Crystal	System	Method	Result
product complex of the gas-phase protolysis Ti(N(CH3)2)4 + CH3CH(CH3)OH → Ti(CH3CH(CH3)O)(N(CH3)2)3 + HN(CH3)2	2S+1 = 1	ωB97X-D3(BJ)	hydrogen–nitrogen distance for the bond that the reaction forms 1.01 Å; bond order (Mayer) of the H–N bond formed on going from reactants to products 0.94
gas-phase Hf(N(CH₃)₂)4/SiH₂Cl₂ silylation transition state leading to Hf(N(CH₃)₂)3(SiHCl₂) + HN(CH₃)₂	S = 0 pathway, step 1 of 2	ωB97X-D3(BJ)	hydrogen–nitrogen distance for the bond that the reaction forms 1.31 Å; bond order (Mayer) of the H–N bond formed on going from reactants to products 0.32
transition state of the gas-phase protolysis Ru(Me-amd)2(CO)2 + (CH3)2NNH2 → Ru(CH3N(CH3)NH)(Me-amd)(CO)2 + HMe-amd	singlet path; HMe-amd: N,N'-dimethylacetamidine, Me-amd: N,N'-dimethylacetamidinate	ωB97X-D3(BJ)	d(H–N) of the forming bond 1.27 Å; Mayer's bond order for the nascent hydrogen-nitrogen bond 0.50